* titanium-doped tetragonal-phase Hf0.5Zr0.5O2 (P42/nmc), doping level 9.38% of cation sites, fully relaxed, single Zr15Hf14Ti3O64 SQS: HSE06 (remark: not checked against measurements; the tetragonal cell is distorted, and is tetragonal only on average) mean optical permittivity 4.61
* ferroelectric orthorhombic phase of HfO2 with 75% Zr on cation sites, the dopants filling neighbouring cation layers perpendicular to [010] one after another, fully relaxed Zr24Hf8O64 supercell: HSE06 (remark: not checked against measurements) mean optical permittivity 4.62
* tetragonal P42/nmc phase of ZrO2 with Gd (6.25% of cation sites) and Ge (3.12% of cation sites), charge-balanced by vacancies on 1.56% of the O sublattice, fully relaxed, single Zr29Gd2GeO63 SQS: r²SCAN+rVV10 (remark: not checked against measurements) mean optical permittivity 5.01
* Ni-doped polar orthorhombic ZrO2 (Pca2₁) with Ni on 3.12% of cation sites and charge-compensating vacancies on 1.56% of O sites, fully relaxed, single Zr31NiO63 SQS: HSE06 (remark: not checked against measurements) mean optical permittivity 4.64
* monoclinic (P21/c) HfO2 with Sn on 18.8% of the cation sites, stress-free, one quasi-random Hf26Sn6O64 cell: r²SCAN+rVV10 (remark: not checked against measurements) mean optical permittivity 4.54
* P42/nmc-phase Hf0.5Zr0.5O2 with 3.12% O-site vacancies left uncompensated, 0% biaxial strain relative to the polar phase's (001) plane, lowest-energy orientation for this phase, one Hf16Zr16O62 SQS cell: LDA (remark: not checked against measurements) mean optical permittivity 5.91
* tetragonal (P42/nmc) HfO2 with La on 12.5% of the cation sites and compensating vacancies on 3.12% of the O sites, with the dopants clustered on neighbouring sites, fully relaxed Hf28La4O62 supercell: HSE06 (remark: not checked against measurements; the tetragonal cell is distorted, and is tetragonal only on average) mean optical permittivity 4.35
* Gd-Ta co-doped m-HfO2 (P21/c), 12.5 cat% Gd and 12.5 cat% Ta, fully relaxed, single Hf24Gd4Ta4O64 SQS: PBEsol (remark: not checked against measurements) mean optical permittivity 5.06
* tetragonal (P42/nmc) Hf0.5Zr0.5O2 with W on 12.5% of the cation sites and compensating vacancies on 6.25% of the cation sites, stress-free, one quasi-random Zr14Hf12W4O64 cell: LDA (remark: not checked against measurements; the tetragonal cell is distorted, and is tetragonal only on average) mean optical permittivity 5.50
* vacancy-compensated Pb-doped Hf0.5Zr0.5O2 (monoclinic, P21/c) with 9.38% Pb on cation sites and 4.69% vacancies on O sites, fully relaxed, single Zr15Hf14Pb3O61 SQS: r²SCAN+rVV10 (remark: not checked against measurements) mean optical permittivity 4.88
* monoclinic (P21/c) ZrO2 with Ge on 3.12% of the cation sites and Ti on 3.12% of the cation sites, stress-free, one quasi-random Zr30GeTiO64 cell: r²SCAN+rVV10 (remark: not checked against measurements) mean optical permittivity 4.91
* P42/nmc-phase Hf0.5Zr0.5O2 whose cation sites are 6.25% Sc and whose O sites are 1.56% vacant, the vacancies compensating the dopant, 0% biaxial strain relative to the polar phase's (111) plane, lowest-energy orientation for this phase, one Hf15Zr15Sc2O63 SQS cell: LDA (remark: not checked against measurements) mean optical permittivity 5.37
* cation-codoped polar orthorhombic Hf0.5Zr0.5O2 containing Y (12.5% of cation sites) and Ta (12.5% of cation sites), fully relaxed, single Hf12Zr12Y4Ta4O64 SQS: r²SCAN+rVV10 (remark: not checked against measurements) mean optical permittivity 4.90
* tetragonal (P42/nmc) ZrO2 with uncompensated vacancies on 1.56% of the O sites, clamped to the polar phase's (001) plane at 0% biaxial strain, in its own lowest orientation, Zr32O63 cell: r²SCAN+rVV10 (remark: not checked against measurements) mean optical permittivity 5.27
* polar Pca2₁ Hf0.5Zr0.5O2 with cation-site Nb and anion-site N fractions of 6.25% and 3.12% respectively, fully relaxed, single Hf15Zr15Nb2O62N2 SQS: r²SCAN+rVV10 (remark: not checked against measurements) mean optical permittivity 5.10
* silicon-doped tetragonal-phase Hf0.5Zr0.5O2 (P42/nmc), doping level 6.25% of cation sites, +1% biaxial strain relative to the polar phase's (111) plane, lowest-energy orientation for this phase, one Hf15Zr15Si2O64 SQS cell: PBEsol (remark: not checked against measurements; the tetragonal cell is distorted, and is tetragonal only on average) mean optical permittivity 5.20